Computed values

With DFT (PBEsol), we obtain for the copper indium tin oxide CuIn$_{2}$SnO$_{6}$ [P-6m2] (at 10 GPa) an electronic density of states near the Fermi level (within about 0.2 eV) of 0.247 states/eV per atom, a spin polarisation of the electronic states near the Fermi level of 65.69 % and a maximum local spin moment of 0.522 μB.
Calculations on PtTe2 [P-3m1] with r²SCAN+D3(BJ) yield an electronic density of states near the Fermi level (within about 0.2 eV) of 0.388 states/eV per atom and an average electron speed at the Fermi level of 5.625 10⁵ m/s.
With DFT (PBEsol), we obtain for the potassium copper molybdenum nitride KCuMoN$_{2}$ [P-4m2] an electronic density of states near the Fermi level (within about 0.2 eV) of 0.564 states/eV per atom.
With DFT (PBE), we obtain for the Li-Ag-Cd compound LiAg$_{2}$Cd [Fm-3m] (on the lattice of MgAg2Cd) an electronic density of states near the Fermi level (within about 0.2 eV) of 0.304 states/eV per atom and an average electron speed at the Fermi level of 11.77 10⁵ m/s.